Computed values

compound & symmetry & case & theory & result \\
\hline
tetragonal barium peroxide & I4/mmm & - & GLLB-SC & calculated band gap 5.44 eV \\
tetragonal silicon diselenide & I-42d & biaxially strained by +1.2% in the (001) plane & HSE03 & calculated smallest direct gap 3.335 eV \\
cubic VRh3 & Pm-3m & [111] axis strained uniaxially by +0.75% & HSE12 & calculated band gap 0.00 eV \\
orthorhombic ordered Zn0.25Cd0.75S0.5Te0.5 & Fmm2 & - & PET-OMAD-S (machine-learned potential) & volume 27.6 Å³/atom \\